- orthorhombic Ga3B2As5 in Imm2, No. 44: DFT-r2SCAN formation energy per atom -0.19 eV/atom
- tetragonal ZrPbTe in P4/nmm, No. 129: DFT-r2SCAN (remark: doubtful: it includes the strain energy of another functional's geometry) formation energy per atom -0.61 eV/atom
- tetragonal BeAg2GeTe4 in I-42m, No. 121: r²SCAN+SOC formation energy per atom -0.13 eV/atom
- SrCuSb in P-6m2: DFT-PBEsol formation energy per atom -0.68 eV/atom
- rhombohedral copper indium diselenide in R3m, No. 160: DFT-PBEsol formation energy per atom -0.36 eV/atom; vs observed: CuInSe2 (I-42d): formation enthalpy = -200 kJ/mol
- tetragonal ScInAl2N4 in P-4m2, No. 115: SevenNet-0 (machine-learned potential) formation energy per atom -1.04 eV/atom
- trigonal CaCu2S2 in P-3m1, No. 164: rSCAN (remark: doubtful: it includes the strain energy of another functional's geometry) formation energy per atom -1.11 eV/atom
- tetragonal NaGaPbO4 in I-4, No. 82: DFT (LDA) (remark: doubtful: it includes the strain energy of another functional's geometry) formation energy per atom -1.52 eV/atom
- orthorhombic Sc3NiCu2 in Cmmm, No. 65: DFT-PBEsol formation energy per atom -0.35 eV/atom
- hexagonal HfCu2 in P6/mmm, No. 191: r²SCAN+SOC formation energy per atom -0.14 eV/atom
- trigonal CsLiZnTe2 in P3m1, No. 156: SevenNet-l3i5 (machine-learned potential) formation energy per atom -0.85 eV/atom
- hexagonal IrCuAl2 in P-6m2, No. 187: MACE-MPA-0 (machine-learned potential) formation energy per atom -0.39 eV/atom
- cubic SbRh3 in Pm-3m, No. 221: PET-OMat-S (machine-learned potential) formation energy per atom -0.25 eV/atom
- tetragonal RuPt2Zn in I-4m2, No. 119: DFT-HSE06 formation energy per atom -0.16 eV/atom
- tetragonal BaLa2Zn3 in P4/mmm, No. 123: DFT-r2SCAN formation energy per atom -0.27 eV/atom
- rhombohedral SnAs2Te4 in R-3m, No. 166: optB88-vdW formation energy per atom -0.08 eV/atom
- rhombohedral AuInPd in R-3m, No. 166: DFT-HSE06 formation energy per atom -0.30 eV/atom
- Tl2PtCl6 in Fm-3m: PET-OMAD-S (machine-learned potential) formation energy per atom -0.81 eV/atom
- tetragonal CdHgZn2Se4 in P-42m, No. 111: DFT-r2SCAN formation energy per atom -0.66 eV/atom
- Cd2Zn2SeS3 in C2: DFT-r2SCAN formation energy per atom -0.87 eV/atom
- orthorhombic In3PAsSb in C222, No. 21: DFT-PBEsol formation energy per atom -0.13 eV/atom
- rhombohedral NiCo3GeSi3 in R3, No. 146: PET-OMat-S (machine-learned potential) formation energy per atom -0.46 eV/atom
- rhombohedral Ba4MgSe5 in R-3m, No. 166: DFT-PBEsol formation energy per atom -1.85 eV/atom
- monoclinic CaCu2Sn2 in C2/m, No. 12: AM05 formation energy per atom -0.29 eV/atom